## ScNiRhAl in F-43m
DFT (r2SCAN) results
ε2^inter(3 eV): 11
ε2^inter(5 eV): 12

## Ba2Pd4InGe3 in P-4m2
DFT (r2SCAN) results
ε2^inter(3 eV): 5.8
ε2^inter(5 eV): 6.8

## LiCaGe in Pnma
DFT (r2SCAN) results
ε2^inter(0.5 eV): 39
ε2^inter(0.75 eV): 28
ε2^inter(1 eV): 20
ε2^inter(1.25 eV): 16
ε2^inter(1.5 eV): 9.8
ε2^inter(2 eV): 5.3

## Sr2ZnReO6 in I4/m
DFT (r2SCAN) results
ε2^inter(0.5 eV): 7.5
ε2^inter(0.75 eV): 0.94
ε2^inter(1 eV): 0.09
ε2^inter(1.25 eV): 0.00
ε2^inter(1.5 eV): 0.00
ε2^inter(2 eV): 0.00

## Y5Ni2Sb in I4/mcm
DFT (r2SCAN) results
ε2^inter(3 eV): 9.6
ε2^inter(5 eV): 6.9

## CaPt5Si2 in Immm
DFT (r2SCAN) results
ε2^inter(3 eV): 12
ε2^inter(5 eV): 6.2

## pyrite-type platinum dibismuthide
r2SCAN+rVV10 results
ε2^inter(0.5 eV): 63
ε2^inter(0.75 eV): 40
ε2^inter(1 eV): 41
ε2^inter(1.25 eV): 48
ε2^inter(1.5 eV): 43
ε2^inter(2 eV): 36

## Sr2Pd4AuSb3 in P-4m2
DFT (r2SCAN) results
ε2^inter(0.5 eV): 43
ε2^inter(0.75 eV): 26
ε2^inter(1 eV): 24
ε2^inter(1.25 eV): 15
ε2^inter(1.5 eV): 13
ε2^inter(2 eV): 12

## Sr2PdGe3 in Fmmm
DFT (r2SCAN) results
ε2^inter(0.5 eV): 41
ε2^inter(0.75 eV): 23
ε2^inter(1 eV): 12
ε2^inter(1.25 eV): 9.2
ε2^inter(1.5 eV): 9.6
ε2^inter(2 eV): 12

## Y4PSeS2 in P2/m
DFT (r2SCAN) results
ε2^inter(0.5 eV): 22
ε2^inter(0.75 eV): 14
ε2^inter(1 eV): 17
ε2^inter(1.25 eV): 7.4
ε2^inter(1.5 eV): 4.0
ε2^inter(2 eV): 1.9

## Nb14SnSb in Cmmm
DFT (r2SCAN) results
ε2^inter(0.5 eV): 100
ε2^inter(0.75 eV): 59
ε2^inter(1 eV): 46
ε2^inter(1.25 eV): 46
ε2^inter(1.5 eV): 38
ε2^inter(2 eV): 24

## ordered YSe0.8S0.2 in I4/mmm
DFT (r2SCAN) results
ε2^inter(0.5 eV): 27
ε2^inter(0.75 eV): 16
ε2^inter(1 eV): 22
ε2^inter(1.25 eV): 10
ε2^inter(1.5 eV): 5.2
ε2^inter(2 eV): 2.8